Formula	System	Method	Remark	Result	measured
CaTi2O4(001) on Si3Ge(210) [diamond structure (310)]	-	r2SCAN+rVV10	-	shortest distance across the interface 1.79 angstrom; interface dipole -1.97 eV	-
PtSTe on WTe2	-	r2SCAN+rVV10 with HSE06 band edges	this method failed a lab check: barrier for holes	valence-band edge of WTe2 above that of PtSTe 0.240 eV	-
MgWO4(010) on InSe(0001) [P-6m2]	-	r2SCAN+rVV10	-	work of separation per unit area 0.28 J/m^2; shortest distance across the interface 3.18 angstrom; interface dipole -0.03 eV	-
Y5Si3/Si(111) Schottky junction	-	r2SCAN meta-GGA	-	interfacial energy σ 0.47 J/m^2	-
Ge–AlGaAs (Al fraction 0.3125) heterointerface, coherently strained to (110)-oriented GaAs	-	HSE06+SOC	-	valence-band edge of Ge above that of Al0.3125Ga0.6875As 0.791 eV; theoretical energy gap of Ge 0.711 eV; theoretical energy gap of Al0.3125Ga0.6875As 1.719 eV	-
P-4m2 AlInAs2(001) [zincblende (100)] on F-43m InAs(100), fit 4	-	HSE06 hybrid DFT	not checked against measurements	valence-band edge of AlInAs2 above that of InAs -0.22 eV; conduction-band edge of AlInAs2 above that of InAs 0.91 eV	-
Zr on In2AsP(110)	-	r2SCAN with HSE06 band edges	this method failed a lab check: a barrier's change between two contacts on one III–V crystal; this method failed a lab check: a barrier's change between two nitrides or other such compounds on Si or Ge	electron barrier height -0.01 eV; hole barrier height 0.76 eV	-
Pm-3m TmMg(100) on I4/mcm Ta2Ni(211)	-	r2SCAN+rVV10	-	work of separation per unit area 3.43 J/m^2; shortest distance across the interface 2.61 angstrom; work function of TmMg minus that of Ta2Ni -1.41 eV	-
TiCr2/AlSb(001) Schottky junction	-	r2SCAN meta-GGA	-	interfacial energy σ 0.57 J/m^2	-
I4/mmm Pt2Si(112) on F-43m BAs(110)	-	r2SCAN+rVV10	-	shortest distance across the interface 2.11 angstrom; interface dipole 0.33 eV	-
amorphous SiO2/predominantly crystalline HfO2 with an oxide layer of zirconium at 10.9×10¹⁴ cations/cm²	-	r2SCAN with HSE06's opening	a learned potential made the glass; this method failed its lab check	theoretical E_g(slab) 5.024 eV	-
a-Si0.9Mg0.1O1.9 deposited on InSb	-	r2SCAN with hybrid band edges	a learned potential made the glass; this method failed its lab check	conduction band discontinuity (barrier for electrons) 4.613 eV; valence band discontinuity (barrier for holes) 4.239 eV	-
LaSn3 on H-terminated diamond(110)	-	r2SCAN with HSE06 band edges	this method failed its lab check	electron barrier height 4.85 eV; hole barrier height 0.45 eV	-
Al- or Ga-site B at the AlAs-on-GaAs(001) interface	1.56×10¹⁴ per cm²	r2SCAN meta-GGA	-	E(solute at interface) − E(solute in bulk GaAs) 0.00 eV; E(solute at interface) − E(solute in bulk AlAs) -0.18 eV; partition energy in AlAs relative to GaAs 0.18 eV; shift in band alignment of AlAs with respect to GaAs -0.01 eV	-
ZrSiSe(001) on rhombohedral Ga2O3(01-12)	-	r2SCAN+rVV10	this method failed a lab check: work of separation	work of separation per unit area 0.81 J/m^2	-
Ru(0001) on top of La2O3(0001)	-	r2SCAN+rVV10 with HSE06 band edges	-	electron barrier height 2.29 eV	-
AlSb(100)/CdZnTe2(001) [zincblende (100)] heterojunction, fit 4	-	HSE06 hybrid DFT	not checked against measurements	valence-band edge of AlSb above that of CdZnTe2 0.07 eV; conduction-band edge of AlSb above that of CdZnTe2 0.09 eV	-
Lu/BP(110) Schottky junction	-	r2SCAN meta-GGA	-	interfacial energy σ -1.80 J/m^2	-
MoNCl3 (2L)	-	r2SCAN+rVV10	-	separation energy per unit area 0.158 J/m^2; interlayer shear stiffness 7.9 GPa/nm; z_min(upper-layer nuclei) − z_max(lower-layer nuclei) 0.734 angstrom	-
ZnO(0001)A on AgScSe2(10-10)	-	r2SCAN+rVV10	-	work of separation per unit area 1.71 J/m^2; shortest distance across the interface 1.85 angstrom; interface dipole -0.59 eV	-
Y5Si3 on Si(001), with segregated Pd	-	r2SCAN with HSE06 band edges	this method failed its lab check	electron barrier height 0.17 eV; hole barrier height 0.95 eV	-
Nb(110) on NiSi2(110)	-	r2SCAN+rVV10	-	work of separation per unit area 4.02 J/m^2; shortest distance across the interface 2.52 angstrom; work function of Nb minus that of NiSi2 -0.03 eV	-
Sc/Si(110) Schottky junction	-	r2SCAN with HSE06 band edges	-	electron barrier height 0.36 eV; hole barrier height 0.76 eV	Sc on Si: Schottky barrier for electrons = 0.3 eV (lightly doped n-type, diode saturation current); Sc on Si (amorphous, a-Si:H): Schottky barrier for holes = 0.97 eV (film, hydrogenated amorphous Si, p-type, no intentional insulating layer, dark I-V)
Ti/ZnS(110) Schottky junction	-	r2SCAN meta-GGA	-	interfacial energy σ -1.39 J/m^2	-